Relaxed structures from a DFT study of these cases:
- an O vacancy with 2 N in place of 2 O beside it near the interface of amorphous Al2O3 on amorphous InGaZnO4
- an O vacancy near the interface of amorphous Al2O3 on amorphous InGaZnO4

They can include metastable forms and reference structures, such as a clean host or a free molecule. Learned potentials proposed many of the starting structures, and made any amorphous part.

A periodic cell (Al52Ga20In20N2O155Zn20, charge +6), relaxed in r2SCAN:
269
Lattice="11 0 0 0 11 0 0 0 25.6374" pbc="T T T"
O 0.264 9.913 0.24
Ga 8.296 3.653 0.271
O 7.517 9.461 0.332
O 5.522 7.134 0.388
In 2.577 3.926 0.477
Zn 6.863 0.25 0.648
Zn 3.559 0.471 0.658
Ga 5.69 5.299 0.999
In 9.4 9.089 1.036
O 8.94 5.235 1.069
In 10.907 6.109 1.117
In 3.535 7.488 1.148
O 5.921 3.261 1.154
O 1.373 7.69 1.167
O 3.842 5.333 1.436
O 9.075 2.593 1.629
Zn 10.957 2.927 1.626
O 0.467 1.004 1.749
O 3.233 2.169 1.698
O 3.284 9.829 1.692
Zn 1.412 9.642 1.828
O 0.913 4.495 2.211
O 5.724 0.282 2.354
Ga 5.505 2.13 2.478
O 9.594 7.49 2.512
O 8.777 10.603 2.454
O 6.395 5.687 2.775
Zn 8.363 5.851 2.844
Ga 10.33 0.398 3.019
O 4.347 7.78 3.157
Zn 8.634 2.916 3.438
O 0.287 9.753 3.435
Ga 2.772 2.112 3.466
In 4.185 9.971 3.56
O 6.944 2.084 3.783
Zn 4.911 4.873 3.76
O 1.05 6.795 3.828
O 4.519 2.888 3.864
Ga 10.648 7.986 3.934
Ga 1.364 4.964 3.956
In 7.34 10.954 3.956
O 9.31 4.483 4.343
O 2.838 0.502 4.384
O 9.962 1.524 4.432
O 1.574 3.081 4.447
Zn 2.884 7.222 4.356
In 6.003 7.502 4.436
O 3.189 5.285 4.575
O 5.89 9.655 4.724
O 7.918 7.091 5.01
Zn 1.379 10.085 5.001
O 2.925 8.965 5.17
Ga 5.898 2.683 5.358
Zn 10.723 3.295 5.372
O 6.188 4.522 5.495
O 10.608 8.299 5.724
O 8.403 10.233 5.655
O 0.84 4.941 5.995
In 8.236 5.212 5.963
In 2.788 4.013 6.247
O 4.966 6.966 6.203
O 7.091 1.601 6.279
In 9.714 0.644 6.415
Zn 2.91 0.873 6.383
O 4.316 2.372 6.369
O 0.716 10.854 6.645
Zn 0.333 6.678 6.68
In 8.673 8.368 6.67
In 3.769 8.414 7.025
O 9.913 2.668 7.094
Zn 5.674 5.492 7.339
O 9.426 6.441 7.335
O 4.245 10.614 7.319
In 6.486 10.85 7.269
O 2.021 2.396 7.375
O 1.709 7.829 7.605
O 6.958 8.897 7.827
Ga 0.781 9.421 7.826
O 7.535 4.521 7.874
O 4.046 4.395 8.028
O 8.461 0.453 8.192
In 7.844 2.508 8.184
Ga 4.249 2.493 8.266
O 10.067 9.229 8.528
In 0.471 3.006 8.575
O 5.913 1.79 8.672
Zn 8.761 5.559 9.005
O 4.09 8.556 9.098
O 5.665 6.21 9.24
O 1.923 10.052 9.216
Ga 3.94 10.488 9.208
O 3.423 1.352 9.553
O 10.252 4.397 9.652
Ga 4.198 5.19 9.75
In 6.185 8.211 9.654
O 10.762 1.531 9.927
O 2.15 3.764 9.994
Zn 2.28 8.143 9.953
Ga 9.925 8.131 10.012
In 9.226 0.131 10.079
O 8.328 7.195 10.102
O 5.612 10.417 10.145
Zn 1.444 0.596 10.15
O 0.498 7.292 10.34
O 8.022 1.846 10.522
Zn 6.093 1.328 10.572
O 4.874 3.667 10.674
In 0.98 5.337 10.711
O 3.068 6.338 10.701
Ga 3.232 2.571 11.14
O 9.751 9.51 11.313
In 9.55 3.082 11.376
O 7.832 4.53 11.479
O 3.131 9.119 11.74
O 1.902 1.376 11.79
Al 6.112 4.288 11.844
Zn 7.856 6.407 11.868
O 5.761 8.362 11.929
Ga 4.167 7.32 11.956
O 4.72 1.254 12.073
Zn 4.886 10.243 12.113
O 0.202 4.123 12.213
O 5.423 5.872 12.25
O 9.905 1.333 12.843
O 3.161 3.497 12.93
Ga 9.791 8.821 13.055
Ga 0.756 1.049 13.151
O 8.241 7.746 13.177
Ga 2.156 8.945 13.321
O 5.843 3.595 13.44
Al 1.431 3.802 13.435
O 0.435 7.94 13.445
O 3.23 7.218 13.524
Ga 4.666 2.24 13.614
Zn 4.284 5.048 13.657
Ga 6.556 8.398 13.701
O 6.071 10.179 13.9
O 1.312 10.529 13.969
N 8.734 4.527 14.109
O 1.006 2.41 14.344
N 8.515 3.473 14.303
O 1.356 5.224 14.385
O 9.54 9.859 14.533
In 9.248 0.924 14.823
Al 0.623 6.764 14.804
O 3.13 9.227 15.013
O 5.013 1.55 15.301
Al 3.477 7.512 15.321
O 5.91 7.528 15.274
O 3.995 5.727 15.422
Al 5.962 0.001 15.474
O 10.215 7.123 15.8
Al 1.956 10.344 15.752
O 2.942 3.415 15.875
O 7.619 0.388 16.032
O 1.907 6.969 15.979
Al 9.959 8.926 15.987
Al 2.227 5.085 16.085
Al 1.29 2.46 16.157
O 10.393 1.899 16.263
O 2.169 0.944 16.366
Al 5.383 6.02 16.429
O 0.484 9.615 16.487
Al 4.443 2.819 16.561
O 0.565 4.158 16.633
O 8.376 8.426 16.587
O 5.505 9.769 16.678
O 5.625 4.232 16.834
O 8.793 4.917 16.805
Al 9.821 3.452 16.924
Al 8.884 6.676 16.943
Al 6.666 8.397 16.886
O 7.98 2.665 17.255
O 6.865 6.445 17.329
O 4.203 7.477 17.329
Al 7.262 4.203 17.557
O 2.766 10.008 17.645
Al 7.819 1.004 17.755
O 2.619 5.18 17.872
Al 4.305 9.255 17.894
O 4.229 1.91 18.017
Al 2.585 0.954 18.241
O 1.433 2.442 18.178
Al 1.054 9.46 18.219
Al 2.913 6.785 18.477
O 6.422 0.417 18.639
Al 1.215 4.242 18.552
O 9.322 0.624 18.653
O 10.083 3.309 18.687
O 1.508 7.794 18.655
O 6.71 8.487 18.693
O 10.34 8.951 18.749
O 8.98 6.722 18.822
O 0.898 0.129 18.905
Al 10.846 1.684 18.891
O 0.067 5.571 18.927
Al 7.188 6.793 19.136
O 7.523 4.701 19.259
Al 10.846 7.298 19.3
Al 9.435 4.861 19.376
Al 5.087 1.392 19.543
O 4.563 9.365 19.639
Al 9.491 10.171 19.687
Al 6.336 9.895 19.88
O 3.345 0.723 19.96
O 3.612 6.638 20.094
O 1.895 4.168 20.326
O 5.997 2.777 20.407
O 6.08 6.317 20.393
O 7.997 10.026 20.5
O 0.399 1.829 20.597
Al 0.94 0.106 20.806
Al 6.178 4.546 20.789
O 1.909 9.6 20.77
O 5.713 0.345 20.963
O 0.016 7.345 21.048
Al 3.63 10.184 21.001
O 9.685 4.748 21.076
Al 2.951 5.369 21.105
Al 4.976 7.476 21.226
O 10.365 10.38 21.165
Al 1.307 2.972 21.499
O 6.226 8.75 21.536
O 4.4 4.484 21.67
Al 6.644 1.684 21.754
Al 1.591 8.094 21.796
Al 0.05 5.723 21.933
O 3.568 8.431 22.013
O 8.266 2.338 22.243
O 1.849 6.259 22.166
Al 7.639 9.598 22.174
O 7.157 4.805 22.32
O 2.663 2.395 22.523
Al 8.822 4.138 22.51
O 1.04 0.306 22.599
O 0.473 3.981 22.651
O 3.874 10.907 22.749
Al 4.136 3.258 22.904
Al 10.595 10.174 22.935
O 5.087 6.719 23.048
O 7.175 0.131 23.105
O 5.585 2.245 23.119
O 9.066 9.027 23.061
O 9.811 5.882 23.237
Al 2.486 0.797 23.329
O 0.732 8.751 23.303
Al 6.502 5.82 23.623
Al 4.127 8.113 23.657
Al 5.4 10.982 23.669
Al 8.57 1.497 23.806
Al 9.259 7.417 23.823
O 9.993 0.493 24.211
O 9.31 3.499 24.23
O 7.533 7.168 24.203
O 5.391 9.252 24.244
Al 0.079 3.94 24.341
O 4.066 3.491 24.663
O 2.845 8.062 24.818
O 2.154 0.536 25
Al 5.723 2.69 25.008
O 6.57 4.63 24.989
Al 1.042 8.365 25.037
O 5.192 0.848 25.247
O 7.486 1.957 25.174
O 1.016 5.147 25.22
Al 6.534 8.275 25.179
O 10.241 7.649 25.29
O 0.618 2.599 25.371
Al 0.44 0.757 25.492

A periodic cell (Al52Ga20In20N2O155Zn20, charge +6), relaxed in HSE06:
269
Lattice="11 0 0 0 11 0 0 0 25.6374" pbc="T T T"
O 0.236 9.886 0.206
Ga 8.319 3.6 0.302
O 5.488 7.153 0.345
O 7.503 9.446 0.309
In 2.556 3.9 0.438
Zn 6.808 0.222 0.597
Zn 3.536 0.521 0.658
Ga 5.733 5.332 0.922
In 9.379 9.068 1.003
O 5.944 3.262 1.14
O 8.893 5.206 1.096
In 10.869 6.093 1.118
In 3.508 7.496 1.113
O 1.358 7.67 1.141
O 3.864 5.296 1.413
Zn 10.982 2.896 1.627
O 0.433 0.961 1.71
O 3.11 2.211 1.674
O 9.086 2.564 1.663
O 3.28 9.85 1.673
Zn 1.403 9.65 1.787
O 0.848 4.51 2.243
O 5.743 0.312 2.321
Ga 5.636 2.148 2.506
O 9.586 7.492 2.477
O 8.795 10.53 2.47
O 6.333 5.687 2.74
Zn 8.328 5.857 2.875
Ga 10.328 0.365 3.005
O 4.24 7.7 3.112
Zn 4.568 4.872 3.321
O 0.323 9.754 3.428
Ga 2.803 2.131 3.466
Zn 8.686 2.87 3.491
In 4.167 9.915 3.53
O 6.979 2.043 3.836
O 4.55 2.924 3.8
O 0.985 6.803 3.862
Ga 10.617 8.019 3.904
In 7.312 10.87 3.899
Ga 1.284 4.97 3.994
O 2.891 0.516 4.369
O 9.989 1.475 4.431
O 9.346 4.445 4.386
Zn 2.808 7.237 4.369
In 5.927 7.331 4.368
O 1.591 3.079 4.459
O 3.129 5.292 4.546
O 5.911 9.49 4.52
O 7.877 7.024 4.942
Zn 1.388 10.132 5.011
O 2.929 8.993 5.151
Ga 5.944 2.771 5.37
Zn 10.765 3.257 5.416
O 6.269 4.569 5.573
O 10.494 8.334 5.682
O 8.284 10.276 5.682
O 0.849 4.963 6.01
In 8.273 5.19 5.99
In 2.805 4.051 6.243
O 4.926 6.978 6.186
Zn 3.013 0.922 6.341
O 7.103 1.681 6.337
O 4.353 2.446 6.35
In 9.681 0.635 6.409
Zn 0.3 6.734 6.645
In 8.56 8.342 6.557
O 0.664 10.85 6.639
In 3.762 8.438 7.004
O 9.976 2.63 7.113
Zn 5.681 5.503 7.318
O 9.401 6.497 7.314
O 4.298 10.639 7.296
In 6.535 10.91 7.313
O 2.085 2.417 7.38
O 1.684 7.894 7.54
O 6.97 8.931 7.828
O 7.624 4.519 7.924
Ga 0.787 9.473 7.867
O 4.053 4.42 8.048
O 8.477 0.48 8.2
In 7.862 2.524 8.222
Ga 4.255 2.523 8.267
In 0.513 2.975 8.59
O 5.919 1.816 8.697
O 10.126 9.335 8.672
Zn 8.83 5.585 9.01
O 4.099 8.571 9.062
O 5.704 6.238 9.219
O 1.977 10.076 9.221
Ga 3.966 10.51 9.18
O 3.452 1.368 9.559
In 6.181 8.231 9.634
O 10.302 4.383 9.656
Ga 4.261 5.216 9.76
O 10.813 1.52 9.949
In 9.301 0.105 10.049
O 2.159 3.748 10.011
Zn 2.318 8.168 9.99
O 8.39 7.198 10.129
Ga 9.973 8.149 10.076
O 5.616 10.41 10.138
Zn 1.501 0.603 10.191
O 0.544 7.277 10.337
O 8.081 1.81 10.532
Zn 6.135 1.318 10.581
O 4.895 3.695 10.702
In 1.005 5.323 10.71
O 3.115 6.342 10.707
Ga 3.255 2.59 11.152
In 9.576 3.072 11.387
O 9.768 9.517 11.376
O 7.856 4.51 11.52
O 1.95 1.378 11.832
O 3.132 9.104 11.772
Al 6.138 4.29 11.879
Zn 7.874 6.408 11.868
O 5.764 8.364 11.932
Ga 4.184 7.314 11.982
O 4.761 1.26 12.081
Zn 4.891 10.243 12.114
O 0.232 4.12 12.218
O 5.46 5.88 12.275
O 9.935 1.352 12.893
O 3.179 3.499 12.952
Ga 9.788 8.823 13.103
Ga 0.783 1.056 13.179
O 8.239 7.748 13.199
Ga 2.156 8.932 13.35
O 5.853 3.599 13.468
Al 1.447 3.804 13.454
O 3.243 7.209 13.547
O 0.438 7.939 13.488
Ga 4.685 2.239 13.62
Zn 4.306 5.045 13.674
Ga 6.558 8.394 13.709
O 6.072 10.169 13.918
O 1.324 10.527 13.989
N 8.776 4.571 14.129
N 8.557 3.524 14.331
O 1.029 2.417 14.368
O 1.356 5.222 14.41
O 9.55 9.858 14.582
In 9.262 0.918 14.843
Al 0.627 6.76 14.838
O 3.12 9.209 15.038
O 5.013 1.547 15.308
Al 3.476 7.498 15.342
O 5.915 7.522 15.29
O 4 5.719 15.44
Al 5.967 0 15.482
O 10.222 7.122 15.836
Al 1.956 10.338 15.768
O 2.946 3.41 15.901
O 7.619 0.409 16.035
O 1.914 6.953 16.008
Al 9.965 8.919 16.029
Al 2.23 5.074 16.103
Al 1.295 2.458 16.178
O 10.395 1.898 16.277
O 2.167 0.936 16.385
Al 5.384 6.014 16.442
O 0.495 9.607 16.508
Al 4.446 2.812 16.574
O 8.374 8.415 16.607
O 0.566 4.151 16.651
O 5.51 9.768 16.684
O 5.629 4.226 16.847
O 8.804 4.916 16.838
Al 9.823 3.445 16.943
Al 6.661 8.387 16.883
Al 8.883 6.673 16.965
O 7.987 2.671 17.278
O 6.868 6.43 17.336
O 4.203 7.472 17.337
Al 7.264 4.208 17.567
O 2.773 10.004 17.664
Al 7.818 1.008 17.76
O 2.611 5.172 17.89
Al 4.313 9.248 17.9
O 4.231 1.901 18.026
Al 2.587 0.948 18.248
O 1.434 2.436 18.192
Al 1.064 9.457 18.236
Al 2.901 6.781 18.473
O 6.424 0.415 18.645
Al 1.197 4.238 18.554
O 9.321 0.623 18.655
O 10.095 3.309 18.702
O 1.503 7.79 18.668
O 6.685 8.476 18.688
O 10.339 8.948 18.745
O 8.968 6.726 18.839
O 0.893 0.126 18.914
Al 10.849 1.679 18.893
O 0.052 5.573 18.924
Al 7.178 6.791 19.137
O 7.516 4.705 19.269
Al 10.839 7.296 19.301
Al 9.427 4.862 19.375
Al 5.088 1.382 19.544
O 4.559 9.359 19.648
Al 9.489 10.168 19.68
Al 6.332 9.892 19.879
O 3.353 0.71 19.959
O 3.602 6.637 20.091
O 1.876 4.174 20.333
O 5.986 2.784 20.402
O 6.066 6.319 20.389
O 7.995 10.002 20.484
O 0.395 1.822 20.602
Al 0.92 0.101 20.809
Al 6.171 4.55 20.778
O 1.885 9.593 20.76
O 5.735 0.354 20.969
O 0.003 7.337 21.045
Al 3.602 10.171 20.991
O 9.682 4.737 21.073
Al 2.942 5.37 21.103
Al 4.96 7.489 21.204
O 10.346 10.38 21.165
Al 1.293 2.975 21.498
O 6.215 8.757 21.528
Al 6.644 1.707 21.738
O 4.386 4.481 21.672
Al 1.571 8.085 21.785
Al 0.041 5.713 21.921
O 3.546 8.437 21.997
O 8.256 2.35 22.247
O 1.835 6.257 22.159
Al 7.63 9.602 22.16
O 7.149 4.809 22.303
O 2.645 2.388 22.52
Al 8.816 4.153 22.517
O 1.025 0.286 22.598
O 0.462 3.98 22.655
O 3.855 10.908 22.724
Al 4.123 3.244 22.891
Al 10.58 10.161 22.93
O 5.068 6.738 23.023
O 7.181 0.133 23.103
O 5.571 2.228 23.107
O 9.048 9.02 23.052
O 9.791 5.875 23.217
Al 2.468 0.788 23.319
O 0.709 8.733 23.291
Al 5.388 0.012 23.624
Al 6.476 5.827 23.584
Al 4.113 8.132 23.635
Al 8.544 1.476 23.788
Al 9.242 7.408 23.803
O 9.973 0.484 24.193
O 9.295 3.514 24.241
O 7.513 7.163 24.179
O 5.377 9.274 24.212
Al 0.06 3.924 24.338
O 4.049 3.474 24.649
O 2.83 8.056 24.797
O 6.512 4.64 24.941
O 2.135 0.525 24.986
Al 5.717 2.697 24.996
Al 1.019 8.343 25.021
Al 6.513 8.283 25.134
O 5.17 0.857 25.218
O 7.48 1.959 25.164
O 0.995 5.115 25.241
O 10.22 7.62 25.274
O 0.593 2.58 25.355
Al 0.418 0.739 25.466

A periodic cell (Al52Ga20In20N2O155Zn20, charge +5, net moment 1 μB), relaxed in HSE06:
269
Lattice="11 0 0 0 11 0 0 0 25.6374" pbc="T T T"
O 0.228 9.922 0.231
Ga 8.321 3.687 0.293
O 7.54 9.473 0.303
O 5.526 7.179 0.364
In 2.575 3.959 0.464
Zn 6.877 0.236 0.724
Zn 3.544 0.574 0.665
Ga 5.668 5.343 0.995
O 8.911 5.309 1.014
In 10.899 6.138 1.108
In 3.517 7.507 1.105
O 1.369 7.724 1.136
In 9.388 9.105 1.068
O 5.916 3.303 1.182
O 3.822 5.383 1.335
O 9.124 2.662 1.634
Zn 0.025 2.913 1.633
O 0.419 0.973 1.733
O 3.098 2.24 1.659
O 3.275 9.93 1.703
Zn 1.409 9.691 1.81
O 0.876 4.545 2.198
O 5.783 0.36 2.418
O 9.604 7.539 2.516
O 8.719 10.636 2.467
Ga 5.769 2.193 2.566
O 6.353 5.717 2.784
Zn 8.385 5.832 2.839
Ga 10.283 0.381 3.021
O 4.284 7.777 3.074
Ga 2.849 2.105 3.442
O 0.3 9.774 3.442
Zn 8.83 2.954 3.496
In 4.211 9.973 3.535
O 7.116 2.197 3.844
O 1.03 6.804 3.799
O 4.588 2.798 3.886
Zn 4.951 4.805 3.859
Ga 10.666 8.025 3.944
Ga 1.321 4.965 3.955
In 7.298 10.986 4.117
O 9.287 4.655 4.218
Zn 2.857 7.217 4.269
In 5.99 7.434 4.297
O 2.906 0.537 4.427
O 10.082 1.538 4.445
O 1.654 3.107 4.353
O 5.927 9.491 4.538
O 3.199 5.288 4.57
Zn 1.452 10.199 4.948
O 7.85 7.034 5.039
O 2.915 8.957 5.113
Ga 5.815 2.573 5.429
O 6.159 4.405 5.496
O 8.651 10.133 5.479
Zn 0.134 2.987 5.604
O 10.609 8.257 5.753
O 0.843 4.945 5.917
In 8.255 5.138 5.899
O 6.602 1.02 5.957
O 5.025 6.982 6.165
In 2.794 4.114 6.305
In 9.688 0.614 6.387
Zn 2.893 0.999 6.484
O 4.237 2.49 6.582
Zn 0.275 6.625 6.622
In 8.6 8.334 6.565
O 0.707 10.844 6.624
In 3.833 8.455 6.905
O 9.804 2.636 7.039
O 1.62 2.507 7.092
Zn 5.689 5.493 7.273
O 9.401 6.423 7.309
O 4.116 10.586 7.313
O 1.711 7.799 7.551
Ga 0.75 9.39 7.727
In 6.353 10.942 7.66
O 7.459 4.523 7.765
O 7.021 8.951 7.86
O 3.986 4.596 8.025
O 8.415 0.547 8.118
Ga 4.412 2.703 8.496
In 8.101 2.662 8.486
In 0.338 2.984 8.646
O 10.099 9.236 8.585
O 6.09 1.952 8.674
Zn 8.677 5.57 8.92
O 4.061 8.469 9.039
O 1.893 9.909 9.226
Ga 3.794 10.45 9.168
O 5.81 6.187 9.323
O 3.302 1.375 9.407
O 9.619 3.897 9.533
Zn 2.22 7.828 9.513
In 6.155 8.215 9.587
Ga 4.329 5.25 9.773
O 10.789 1.353 9.862
O 1.825 3.875 9.924
O 5.578 10.489 9.855
In 9.25 10.984 9.92
Ga 10.008 8.082 10.03
O 8.428 7.149 10.079
Zn 1.404 0.422 10.199
O 0.516 7.095 10.273
O 4.529 3.512 10.373
Zn 6.084 1.363 10.6
O 8.042 1.586 10.623
O 3.159 6.33 10.781
Ga 2.929 2.676 10.954
In 1.098 5.393 11.198
O 9.86 9.498 11.283
In 9.471 2.862 11.491
O 5.702 8.328 11.723
O 1.972 1.278 11.783
Zn 7.975 6.428 11.788
O 8.127 4.433 11.912
Ga 3.995 7.624 11.863
O 3.119 9.268 11.932
O 4.926 1.139 12.148
O 0.256 3.688 12.066
Zn 5.04 10.218 12.279
O 9.946 1.24 12.95
O 3.077 3.483 12.857
O 6.366 6.151 13.046
O 8.357 7.829 13.128
Ga 9.768 8.977 13.064
Ga 0.785 1.123 13.159
Al 6.967 4.532 13.175
Al 1.364 3.788 13.433
Ga 2.044 9.16 13.398
Ga 4.547 2.225 13.534
O 1.131 5.51 13.508
O 3.658 7.004 13.519
O 0.463 8.117 13.462
Zn 4.216 5.141 13.612
O 5.566 3.708 13.661
Ga 6.553 7.995 13.674
O 6.1 9.868 13.945
O 1.386 10.704 14.111
O 1 2.447 14.415
N 8.237 4.082 14.521
Al 0.575 6.739 14.643
O 9.618 9.922 14.611
In 9.381 0.97 14.987
N 8.966 3.316 14.976
O 3.033 9.074 15.014
O 5.048 1.462 15.2
Al 3.514 7.396 15.321
O 5.968 7.457 15.435
Al 6.026 10.903 15.409
O 4.047 5.657 15.561
O 10.23 7.102 15.747
O 1.904 6.698 15.753
O 3.049 3.397 15.855
Al 2.035 10.331 15.858
O 7.636 0.407 16.036
Al 10.022 8.904 15.989
Al 1.411 2.458 16.201
Al 2.374 5.021 16.282
O 2.308 0.952 16.391
O 0.675 4.201 16.38
O 10.604 1.804 16.547
Al 4.579 2.752 16.492
Al 5.488 5.968 16.462
O 0.549 9.569 16.518
O 8.448 8.423 16.651
O 5.546 9.751 16.683
Al 9.951 3.491 16.84
O 5.757 4.173 16.822
Al 6.718 8.386 16.9
O 8.933 4.954 17.049
Al 8.957 6.701 17.02
O 8.081 2.663 17.34
O 6.939 6.379 17.412
O 4.16 7.468 17.374
Al 7.352 4.199 17.64
O 2.825 9.986 17.623
Al 7.842 0.996 17.767
Al 4.356 9.226 17.905
O 4.345 1.911 17.988
O 2.63 5.17 18.015
O 1.583 2.522 18.148
Al 2.684 1.001 18.244
Al 1.117 9.467 18.254
O 9.349 0.611 18.648
O 10.299 3.386 18.629
Al 2.96 6.789 18.58
O 6.468 0.399 18.662
Al 10.904 1.669 18.703
Al 1.214 4.229 18.718
O 1.556 7.797 18.652
O 6.701 8.467 18.697
O 0.982 0.163 18.847
O 10.408 8.979 18.787
O 0.112 5.63 18.895
O 9.015 6.782 18.905
Al 7.223 6.796 19.187
O 7.576 4.689 19.339
Al 9.486 4.892 19.324
Al 10.89 7.331 19.334
Al 5.154 1.394 19.543
O 4.578 9.372 19.647
Al 9.507 10.185 19.692
O 3.416 0.751 19.935
Al 6.353 9.885 19.893
O 3.623 6.64 20.189
O 6.027 2.774 20.435
O 1.881 4.208 20.431
O 6.085 6.309 20.409
O 0.446 1.859 20.482
O 8.018 10.002 20.497
Al 0.948 0.15 20.766
Al 6.221 4.542 20.819
O 1.933 9.645 20.758
O 5.739 0.339 20.97
O 9.743 4.766 21.036
Al 3.664 10.221 21.002
O 0.091 7.359 21.066
Al 2.974 5.376 21.216
O 10.385 10.418 21.151
Al 4.998 7.482 21.26
Al 1.276 2.942 21.53
O 6.249 8.751 21.529
O 4.428 4.475 21.72
Al 6.68 1.673 21.778
Al 1.627 8.133 21.824
Al 0.082 5.731 21.943
O 3.578 8.471 22.02
O 8.284 2.377 22.247
O 1.865 6.28 22.247
Al 7.646 9.621 22.182
O 7.185 4.833 22.338
O 2.662 2.41 22.534
Al 8.867 4.192 22.495
O 1.032 0.389 22.553
O 0.437 3.965 22.666
O 3.881 10.942 22.75
Al 4.155 3.226 22.924
Al 10.601 10.224 22.921
O 9.084 9.05 23.042
O 7.191 0.163 23.087
O 5.59 2.197 23.136
O 5.086 6.753 23.051
O 9.794 5.907 23.194
Al 2.478 0.805 23.329
O 0.754 8.824 23.298
Al 6.499 5.839 23.634
Al 5.416 0.056 23.677
Al 4.143 8.168 23.663
Al 8.603 1.585 23.829
Al 9.259 7.44 23.814
O 10.001 0.531 24.188
O 9.312 3.518 24.231
O 7.532 7.196 24.176
O 5.414 9.3 24.22
Al 0.079 3.919 24.359
O 4.071 3.457 24.671
O 2.845 8.114 24.802
O 2.135 0.508 24.984
O 6.53 4.66 24.992
Al 1.028 8.408 25.035
Al 5.734 2.704 25.052
O 7.498 2.004 25.193
O 0.997 5.138 25.219
Al 6.543 8.306 25.156
O 5.219 0.864 25.285
O 10.244 7.669 25.27
O 0.621 2.582 25.358
Al 0.428 0.757 25.493
